Simulation summary

With DFT-HSE06, we obtain for a Pb₃Sn₂STe₄(11-20) slab (No. 160) (4.4 Å thin film) an ionization potential of 5.1 eV.

Calculations on a Pb₃CdSnS₅(11-20) slab (No. 160) (8.2 Å thin film) with DFT-HSE06 yield an ionization potential of 5.0 eV.

Calculations on a H₂V₂O₅(100) slab (No. 12) (6.0 Å thin film) with r²SCAN+D3(BJ) yield an ionization potential of 5.3 eV.

With mBEEF, we obtain for a two-dimensional structure of Hf₃Ti₂S₄Se₆ (No. 8) (2L) an ionization potential of 6.1 eV.

Calculations on the (100) surface of KSnBr3 (Cmcm) (4.3 Å film) with DFT-r2SCAN yield an ionization potential of 5.2 eV.

Calculations on the (11-20) surface of KRhSe2 (R3m) (7.7 Å film) with mBEEF yield an ionization potential of 4.0 eV.

Calculations on a neutral Se vacancy (site 1 of 3) in a sheet of Hf2Pt3S7Se3 (30-atom cell) with HISS+SOC (remark: doubtful) yield an ionization potential of 6.0 eV.

Calculations on an InAl₃P₄(010) slab (No. 8) (9.8 Å thin film) with PBEsol+D3(BJ) yield an ionization potential of 5.6 eV.

With DFT-r2SCAN, we obtain for a two-dimensional structure of Te₂SeO₇ an ionization potential of 8.5 eV.

With DFT-r2SCAN, we obtain for a Zn₅S₄Te(100) slab (No. 82) (4.3 Å thin film) an ionization potential of 6.0 eV.

With DFT-HSE06, we obtain for the (11-20) surface of Ga3BN2P2 (P3m1) (6.7 Å film) an ionization potential of 5.7 eV.

With TASK, we obtain for a KLiZnTe₂(110) slab (No. 12) (8.3 Å thin film) an ionization potential of 4.7 eV.

With DFT-PBEsol, we obtain for the (001) surface of KHgS (C2/m) (14.2 Å film) an ionization potential of 3.1 eV.

Calculations on a ScZrTaO₆(100) slab (No. 102) (4.8 Å thin film) with DFT-HSE06 yield an ionization potential of 8.8 eV.

With PBEsol+D3, we obtain for a GaAl₂P₃(10-10) slab (No. 157) (17.3 Å thin film) an ionization potential of 5.5 eV.

With r²SCAN+SOC, we obtain for the (11-20) surface of In2Al2N3P (P3m1) (6.8 Å film) an ionization potential of 5.1 eV.

Calculations on the (001) surface of Cs2Po5 (C2/m) (5.3 Å film) with vdW-DF-C09 yield an ionization potential of 3.0 eV.

Calculations on an Ag₅F₄Br(100) slab (No. 87) (7.8 Å thin film) with DFT-HSE06 (remark: doubtful: the cells may differ in a second way, such as a distortion that only some of them made, so their differences needn't come from the stated change) yield an ionization potential of 6.4 eV.

Calculations on a CuZn₂P₂O₈(001) slab (No. 2) (12.3 Å thin film) with DFT-HSE06 yield an ionization potential of 8.7 eV.

With DFT (LDA), we obtain for the (001) surface plane of Li₂SnF₆ (lithium hexafluorostannate) (No. 136) (18.4 Å thin film) an ionization potential of 8.9 eV.

With DFT-r2SCAN, we obtain for a Rb₂IrO₂F₄(110) slab (No. 12) (15.5 Å thin film) an ionization potential of 4.4 eV.

Calculations on a sheet of Hf2PtSe4Te2 with r²SCAN+D3(BJ) (remark: doubtful) yield an ionization potential of 5.0 eV.

With r²SCAN+rVV10, we obtain for a two-dimensional structure of ZrSnS₄ (No. 11) (2L) an ionization potential of 6.9 eV.

With optB88-vdW, we obtain for a sheet of AuHS (Aem2) (3 layers) an ionization potential of 4.9 eV.